Within PET-OMat-S (machine-learned potential), ordered SrTe0.75S0.25 [Pm-3m] (+2% uniaxial strain along [001], other dimensions held) is found to have an energy relative to the unstrained cell of 3.218 meV/atom and a uniaxial stress, positive in tension of 1.386 GPa.

Within PET-OMat-S (machine-learned potential), Mn3Sn2 intermetallic [Pnma] (-2.25% biaxial strain in the (001) plane) is found to have an energy relative to the unstrained cell of 6.912 meV/atom and a mean in-plane stress, positive in tension of -2.884 GPa.

Within DFT (PBEsol), scheelite-type LuVO4 [I41/a] (-3.6% biaxial strain in the (110) plane) is found to have an energy relative to the unstrained cell of 18.76 meV/atom and a mean in-plane stress, positive in tension of -6.651 GPa.

ordered Sn0.5625Si0.4375 [P3m1] (+1.5% biaxial strain in the (0001) plane) was studied in MACE-MPA-0 (machine-learned potential), where its energy relative to the unstrained cell equals 3.370 meV/atom and its mean in-plane stress, positive in tension equals 1.249 GPa.

Within PET-OMat-S (machine-learned potential), Ga2Te5 [I4/m] (+2.25% shear strain between [001] and [100]) is found to have an energy relative to the unstrained cell of 0.872 meV/atom and a shear stress of 0.368 GPa.

Within DFT (PBEsol), Ir6NiRu intermetallic [Cmmm] (-1.2% biaxial strain in the (001) plane) is found to have an energy relative to the unstrained cell of 9.710 meV/atom and a mean in-plane stress, positive in tension of -9.462 GPa.

Within DFT (PBEsol), calcium ferrite-type CaAl2O4 [Pnma] (-1.5% biaxial strain in the (001) plane) is found to have an energy relative to the unstrained cell of 5.479 meV/atom and a mean in-plane stress, positive in tension of -6.282 GPa.

Sr3SnTe4 [Pmm2] (+1% uniaxial strain along [001]) was studied in DFT (r2SCAN), where its energy relative to the unstrained cell equals 0.483 meV/atom and its uniaxial stress, positive in tension equals 0.440 GPa.

Within PET-MAD-S 1.6 (machine-learned potential), Mg5ZnSe3Te3 [P3m1] (+1.5% biaxial strain in the (11-20) plane) is found to have an energy relative to the unstrained cell of 2.784 meV/atom and a mean in-plane stress, positive in tension of 1.039 GPa.

Within r2SCAN+D3(BJ)-ATM, the sodium calcium hafnium telluride Na2CaHfTe4 [P2/m] (+2% biaxial strain in the (010) plane) is found to have an energy relative to the unstrained cell of 4.903 meV/atom and a mean in-plane stress, positive in tension of 1.272 GPa.

Within SevenNet-0 (machine-learned potential), the cesium indium bismuth iodide Cs2InBiI6 [R3] (+1.5% shear strain between [1-100] and [0001]) (remark: doubtful: it relaxed to a cell whose proportions differ from the given one's by over 8%) is found to have an energy relative to the unstrained cell of 0.318 meV/atom and a shear stress of 0.040 GPa.

V2Pt3 intermetallic [Immm] (+3% biaxial strain in the (100) plane) was studied in MACE-MPA-0 (machine-learned potential), where its energy relative to the unstrained cell equals 35.44 meV/atom and its mean in-plane stress, positive in tension equals 12.43 GPa.

TiMnFePt [F-43m] (+2.25% biaxial strain in the (001) plane, other dimensions held) was studied in MACE-MPA-0 (machine-learned potential), where its energy relative to the unstrained cell equals 15.01 meV/atom and its mean in-plane stress, positive in tension equals 7.095 GPa.

BaCu4P2 [R-3m] (-1% biaxial strain in the (0001) plane) was studied in PET-OMat-S (machine-learned potential), where its energy relative to the unstrained cell equals 2.105 meV/atom and its mean in-plane stress, positive in tension equals -1.797 GPa.

the zinc manganese chromium oxide ZnMn2CrO6 [R3] (+0.75% biaxial strain in the (0001) plane) was studied in CHGNet 0.3.0 (machine-learned potential), where its energy relative to the unstrained cell equals 0.755 meV/atom and its mean in-plane stress, positive in tension equals 1.576 GPa.

wurtzite InN (+2.25% biaxial strain in the (0001) plane) was studied in DFT-LDA, where its energy relative to the unstrained cell equals 12.28 meV/atom and its mean in-plane stress, positive in tension equals 5.555 GPa.

Within DFT (r2SCAN), ordered GaP0.5As0.25Sb0.25 [P3m1] (+3% biaxial strain in the (0001) plane) is found to have an energy relative to the unstrained cell of 19.80 meV/atom and a mean in-plane stress, positive in tension of 4.488 GPa.

Within rigid-ion Morse (force field), tetragonal BaTiO3 [P4mm] (-2.4% uniaxial strain along [110]) (remark: doubtful) is found to have an energy relative to the unstrained cell of 5.684 meV/atom and a uniaxial stress, positive in tension of -6.027 GPa.

Ti2CoCuAl4 [R-3m] (-1% biaxial strain in the (11-20) plane) was studied in EAM (force field), where its energy relative to the unstrained cell equals 0.819 meV/atom and its mean in-plane stress, positive in tension equals -0.800 GPa.

GaAl6NAs6 [Cm] (-1.2% uniaxial strain along [100]) was studied in MACE-MPA-0 (machine-learned potential), where its energy relative to the unstrained cell equals 0.522 meV/atom and its uniaxial stress, positive in tension equals -0.646 GPa.

Within DFT (r2SCAN), BaCa2GaO4F [I4/mcm] (-3% biaxial strain in the (001) plane) is found to have an energy relative to the unstrained cell of 18.86 meV/atom and a mean in-plane stress, positive in tension of -7.375 GPa.

In2Al2PAs3 [Cmm2] (+3% biaxial strain in the (001) plane, other dimensions held) was studied in DFT (PBEsol), where its energy relative to the unstrained cell equals 19.01 meV/atom and its mean in-plane stress, positive in tension equals 3.951 GPa.

RuNi5 intermetallic [Amm2] (+2.4% biaxial strain in the (010) plane) was studied in DFT (r2SCAN) (remark: doubtful), where its energy relative to the unstrained cell equals 15.11 meV/atom and its mean in-plane stress, positive in tension equals 8.963 GPa.

Within rVV10, chlorothiazide (C7H6ClN3O4S2) [P1] (+1.5% biaxial strain in the (001) plane, other dimensions held) is found to have an energy relative to the unstrained cell of 0.603 meV/atom and a mean in-plane stress, positive in tension of 0.561 GPa.

Within MACE-MPA-0 (machine-learned potential), alpha-B2O3 [P3121] (+3% uniaxial strain along [0001]) is found to have an energy relative to the unstrained cell of 0.616 meV/atom and a uniaxial stress, positive in tension of 0.616 GPa.

C3H3BrN2O3 [P21/m] (+1% biaxial strain in the (001) plane) was studied in rVV10, where its energy relative to the unstrained cell equals 0.156 meV/atom and its mean in-plane stress, positive in tension equals 0.193 GPa.

Within PET-OMAD-S (machine-learned potential), the lanthanum platinum arsenide La2PtAs2 [P63/mmc] (+3% biaxial strain in the (0001) plane, other dimensions held) is found to have an energy relative to the unstrained cell of 29.43 meV/atom and a mean in-plane stress, positive in tension of 6.023 GPa.

cubic perovskite SrFeO3 (+2% biaxial strain in the (111) plane, other dimensions held) was studied in CHGNet 0.3.0 (machine-learned potential), where its energy relative to the unstrained cell equals 7.607 meV/atom and its mean in-plane stress, positive in tension equals 4.687 GPa.

Within SevenNet-0 (machine-learned potential), the uranium gold antimonide UAuSb2 [P4/nmm] (+1% biaxial strain in the (001) plane) is found to have an energy relative to the unstrained cell of 1.213 meV/atom and a mean in-plane stress, positive in tension of 0.813 GPa.

elpasolite Cs2AgBiBr6 (+1% biaxial strain in the (111) plane) was studied in DFT (PBEsol), where its energy relative to the unstrained cell equals 0.639 meV/atom and its mean in-plane stress, positive in tension equals 0.311 GPa.

stannite Cu2ZnGeSe4 (-1% biaxial strain in the (100) plane) was studied in DFT-LDA, where its energy relative to the unstrained cell equals 1.141 meV/atom and its mean in-plane stress, positive in tension equals -0.882 GPa.

Within PET-OMAD-S (machine-learned potential), the gold silver indium antimonide Au3AgIn3Sb2 [I-4m2] (-1% biaxial strain in the (110) plane) is found to have an energy relative to the unstrained cell of 0.776 meV/atom and a mean in-plane stress, positive in tension of -0.537 GPa.